First-principles data

PBEsol ΔSCF on r2SCAN+rVV10 geometries predicts that an O atom (in C6H14AlO2; bonded to C and Al; accepting an H bond from O; one of 2 alike) of the adsorbed product of the step O-H* + Al(OiPr)3 → O-Al(OiPr)2* + iPrOH on hydroxyl-covered (0001) face of alpha-Al$_2$O$_3$ bearing 15.3 bridged OH groups per square nanometre (coverage 0.73 per nm²) (remark: its lab check passed, but had no case like this; the product may have lower forms) has an O 1s core ionization energy (relative to the vacuum level of the surface with no adsorbate, calibrated using one experimental peak) of 534.93 eV and an O 1s relative binding energy (substrate line set to zero) of 0.59 eV.
r2SCAN ΔSCF on r2SCAN+rVV10 geometries predicts that a surface O atom (bonded to Si, and to Si of the adsorbate; 0.3 Å below the adsorbate-free surface's top heavy atom) beside the adsorbed product of the step O-SiHMe2* + O3 → O-SiMe2(OOOH)* (earlier: SiH2Me2 binds at O-H and loses H as H2) on low-cristobalite SiO$_2$ (101) facet terminated by single silanols at 4.9/nm² (coverage 0.61 per nm²) (remark: its lab check passed, but had no case like this; the product may have lower forms) has an O 1s core ionization energy (relative to the vacuum level of the surface with no adsorbate, calibrated using one experimental peak) of 537.67 eV, an O 1s relative binding energy (substrate line set to zero) of -0.30 eV, an O 1s initial-state shift vs. the substrate line of -0.21 eV and an O 1s final-state shift vs. the substrate line of -0.09 eV.
r2SCAN ΔSCF on r2SCAN+rVV10 geometries predicts that an O atom (bonded to C; 2.7 Å above the adsorbate-free surface's top heavy atom; one of 2 alike) of intact adsorbed W(CO)6 on bare monoclinic HfO2(-111) (coverage 0.76 per nm²) (remark: its lab check passed, but had no case like this) has an O 1s core ionization energy (relative to the vacuum level of the surface with no adsorbate, calibrated using one experimental peak) of 538.34 eV, an O 1s relative binding energy (substrate line set to zero) of 2.86 eV, an O 1s initial-state shift vs. the substrate line of 2.27 eV and an O 1s final-state shift vs. the substrate line of 0.59 eV.
r2SCAN ΔSCF on r2SCAN+rVV10 geometries predicts that a surface O atom (bonded to 3 Zr, and to Zr of the adsorbate; 1.9 Å below the adsorbate-free surface's top heavy atom) beside the adsorbed product of the step O-H* + (O)2Zr(NMe2)2* → (O)3Zr(NMe2)* + HNMe2 (earlier: Zr(NMe2)4 binds at O-H and loses NMe2 as HNMe2, then the grafted group loses NMe2 as HNMe2 to another O-H) on hydroxylated monoclinic ZrO$_2$($\bar{1}$11) surface (4.5 bridging OH/nm²) (coverage 0.75 per nm²) (remark: its lab check passed, but had no case like this; the product may have lower forms) has an O 1s core ionization energy (relative to the vacuum level of the surface with no adsorbate, calibrated using one experimental peak) of 534.10 eV, an O 1s relative binding energy (substrate line set to zero) of -0.56 eV, an O 1s initial-state shift vs. the substrate line of -0.50 eV and an O 1s final-state shift vs. the substrate line of -0.06 eV.